First-principles data

Task: estimate the DFT (r2SCAN) result for V_Ge^{0} in AlIr2Mn2Ti2Ge (P-4m2, #115) (32-atom cell, from the pure elements).
Answer: defect formation energy 1.87 eV

Task: estimate the DFT (PBEsol) result for a neutral H interstitial in HfZrO4 (I41/a) (24-atom cell, from the pure elements).
Answer: defect formation energy 2.74 eV

Q: What does DFT (r2SCAN) give for Mg_Fe^{0} in Ga3FeMg2 (P6_3/mmc, #194) (36-atom cell, from the pure elements)?
A: The defect formation energy is 0.38 eV.

Task: estimate the OFR2 result for V_Te^{0} in AuCsTe2Se (C2/c, #15) (40-atom cell, from the pure elements) (remark: doubtful: it includes the strain energy of another functional's geometry).
Answer: defect formation energy 0.49 eV

Q: What does DFT (PBEsol) give for Ti_Nb^{0} (8-fold site) in PdNb3Ti4 (Pmmm, #47) (32-atom cell, from the pure elements)?
A: The defect formation energy is -0.08 eV.

Task: estimate the DFT (PBEsol) result for V_Ag^{0} in Ag2Pd6Ge (P-62m, #189) (27-atom cell, from the pure elements).
Answer: defect formation energy 1.47 eV

Task: estimate the DFT (PBEsol) result for V_Cd^{0} (site 4 of 4) in Cd2MgS2Se (Cm, #8) (36-atom cell, from the pure elements).
Answer: defect formation energy 3.51 eV

Q: What does DFT (PBEsol) give for Si_Sn^{0} in SnSi10C (Pm, #6) (72-atom cell, from the pure elements)?
A: The defect formation energy is -0.51 eV.

Q: What does DFT (PBEsol) give for V_P^{0} (site 1 of 6) in In7P6Sb (P1, #1) (28-atom cell, from the pure elements)?
A: The defect formation energy is 2.51 eV.

Q: What does DFT (PBEsol) give for a neutral Cu interstitial in GeSi13 (R3) (28-atom cell, Si-rich)?
A: The defect formation energy is 1.31 eV.

Q: What does DFT-LDA give for V_Na^{0} in NaFr2AsBr6 (Fm-3m, #225) (40-atom cell, from the pure elements) (remark: doubtful: it includes the strain energy of another functional's geometry)?
A: The defect formation energy is 3.60 eV.

Q: What does hybrid DFT (HSE06) give for a neutral Sn vacancy (site 6 of 6) in Sn6Ge9Si (Cm) (32-atom cell, from the pure elements) (remark: doubtful: it includes the strain energy of another functional's geometry)?
A: The defect formation energy is 1.77 eV.

Task: estimate the hybrid DFT (HSE06) result for H_i^{0} in Sn2Ni (Fm-3m, #225) (24-atom cell, Sn-rich) (remark: doubtful: it includes the strain energy of another functional's geometry).
Answer: defect formation energy 1.07 eV

Task: estimate the MACE-MPA-0 (machine-learned potential) result for a neutral Ti-on-In antisite in Ti3Au2In (P4/mmm) (24-atom cell, from the pure elements).
Answer: defect formation energy 0.11 eV

Q: What does r2SCAN-L give for V_Ga^{0} (site 1 of 2) in GaInScN3 (P3m1, #156) (36-atom cell, from the pure elements) (remark: doubtful: it includes the strain energy of another functional's geometry)?
A: The defect formation energy is 6.39 eV.

Q: What does PET-OMat-S (machine-learned potential) give for Sn_Ge^{0} (site 1 of 4) in ordered Sn0.125Ge0.875 (P-4m2, #115) (32-atom cell, Sn-rich)?
A: The defect formation energy is 0.17 eV.